DFT results

| compound | symmetry | system | functional | remark | result |
|---|---|---|---|---|---|
| Ir3Y5 | P63/mcm | - | r2SCAN meta-GGA | has imaginary modes; without LO-TO splitting | highest phonon wavenumber at q = 0 (without LO–TO splitting) 232 cm-1 |
| Li2NaCs2I5 | C2/m | - | r2SCAN+rVV10 | - | square root of the a-axis mean-square displacement of Cs at 298 K 0.175 Å; b-axis RMS displacement of Cs at 298 K 0.175 Å; u_rms,∥c(Cs, 298 K) 0.198 Å; square root of the a-axis mean-square displacement of Na at 298 K 0.212 Å; b-axis RMS displacement of Na at 298 K 0.180 Å; u_rms,∥c(Na, 298 K) 0.181 Å |
| Ru2AsP3 | Pm | - | r2SCAN meta-GGA | - | frequency of the strongest IR mode 283 cm-1; intensity of the strongest IR band 1202 km/mol; combined IR intensity of all vibrational modes 4927 km/mol; maximum polar-mode LO frequency ωLO 485 cm-1 |
| Bi2CoPdO6 | P21/c | - | r2SCAN+U | - | formation enthalpy -1.12 eV per atom |
| ZnCdTeSe | Cc | - | r2SCAN + SOC | - | undoped electrical conductivity over relaxation time at 600 K 3.1e-05 ×10¹⁸ per Ω m s; undoped electrical conductivity over relaxation time at 900 K 0.0028 ×10¹⁸ per Ω m s |
| GaNbO4 | P2/c | - | r2SCAN meta-GGA | - | rms vibrational amplitude of gallium along a single axis at T = 0 K 0.037 Å; rms vibrational amplitude of niobium along a single axis at T = 0 K 0.032 Å; rms vibrational amplitude of oxygen along a single axis at T = 0 K 0.053 Å |
| BiBa4AsO | I4mm | at T = 300 K | r2SCAN+rVV10 | - | median mean free path of heat-carrying phonons 13 nm; median phonon group velocity (heat-carrying modes) 1.8 km s⁻¹; median phonon scattering time for heat-carrying modes 6.4 ps |
| WMg2SrN4 | Pmn21 | - | r2SCAN meta-GGA | - | specific heat cv at 298 K 0.394 J/(g K) |